DFT results

La2Pd2Al3GaGe2 (No. 5); mBEEF (remark: doubtful: it includes the strain energy of another functional's geometry); energy of mixing from LaPdGa2Ge and LaPdAl2Ge in the Imm2 structure 13.94 meV/atom